Simulation summary

Q: What does DFT (PBEsol) give for a P-for-Se substitution (P_Se) (site 1 of 4) in Zn5CdS2Se4 (space group P3m1) (1-in-12 replacement)?
A: The energy of substitution is 1.86 eV.

Task: estimate the SevenNet-l3i5 (machine-learned potential) result for the (10-10) Rb2Sb2Al2O7 surface (space group P-3m1) (film 14.8 angstroms in thickness).
Answer: surface formation energy 1.12 J m⁻²

Q: What does hybrid DFT (HSE06) give for a Pt-for-Sc substitution (Pt_Sc) in zircon VScO4 (1-in-6 replacement)?
A: The cell parameter a is 6.722 Å, the unit cell dimension c is 6.189 Å, the average distance from the impurity site to the 8 nearest atoms is 2.342 Å and the atomic volume change ΔΩ/Ω0 is -0.103 %.

Q: What does DFT (PBEsol) give for the (100) Ga2Ir2La surface (space group P4/nmm) (film 8.5 angstroms in thickness)?
A: The work function is 4.01 eV.